Computed values

We ran PET-OMat-S (machine-learned potential) on Sc3Pb (P63/mmc) and found that its mean atomic volume is 23.8 Å³ per atom.

We ran LDA on SrScAl2 (Amm2) and found that its mean atomic volume is 23.7 Å³ per atom.

We ran PET-OMat-S (machine-learned potential) on Mg3Pt2Au (P4/mmm) and found that its mean atomic volume is 16.5 Å³ per atom.

We ran r2SCAN on NaRhS2 (P-3m1) and found that its mean atomic volume is 17.7 Å³ per atom.

We ran PBEsol on LaYO2H2 (P-4m2) ((2+2) SL) and found that its enthalpy of formation is -2.31 eV atom⁻¹.

When Ge2BiGaSe5 (Cm) is calculated with TASK, the average electron effective mass is 0.38 mₑ.

We ran r2SCAN-L on NaAlSe2 (C2/c) (ε_biax = -1.6% in the (001) plane) and found that its average in-plane stress (tensile positive) is -0.735 GPa.

When cubic double perovskite Sr2AlNbO6 (+0.8% axial strain in the [110] direction) is calculated with r2SCAN, the ρ is 5.477 g/cm³, the mean NN distance is 2.088 Å, the shortest Sr–neighbor distance in the first coordination shell is 2.750 Å, the longest Sr–X distance (X = first-shell neighbor) is 2.776 Å and the average lateral strain is -0.182 %.

We ran HSE06 on MgTaN2 (I4_1/amd) (remark: without LO-TO splitting) and found that its highest Γ-point phonon frequency is 602 cm-1.

We ran HSE06 on Nb5Cr (Cmmm) and found that its mean atomic volume is 16.8 Å³ per atom.

We ran optB88-vdW on Pd2Ag2Al (I4/mmm) (applied [100]–[001] shear of +4.5%) and found that its mean density of states in a window of roughly ±0.2 eV centred on EF is 0.277 states/eV per atom, its E_strain is 5.471 meV/atom and its τ is 2.491 GPa.

We ran r2SCAN on Cs2HgGeS4 (C2) and found that its mean atomic volume is 31.4 Å³ per atom.

When Mo4W3Al (Pmmm) is calculated with MACE-MPA-0 (machine-learned potential), the VRH shear modulus G is 106.7 GPa, the modulus of elasticity (Hill average) is 284.6 GPa, the Poisson's ratio (Voigt–Reuss–Hill average) is 0.334, the longitudinal wave speed cL in a polycrystal is 5.803 km/s, the polycrystalline shear wave velocity is 2.898 km/s and the Debye characteristic temperature from elastic data is 386.4 K.

When KNa2P (R3m) is calculated with r2SCAN, the lattice constant a is 4.929 Å, the cell parameter along the c axis is 17.22 Å, the ρ is 1.596 g/cm³ and the mean NN distance is 2.967 Å.

When BaYCu2Ge2 (P-3m1) is calculated with PBEsol, the compression modulus is 69 GPa.

We ran HSE06 on Ga2AlBAs4 (P-42m) and found that its computed minimum direct band gap is 1.694 eV.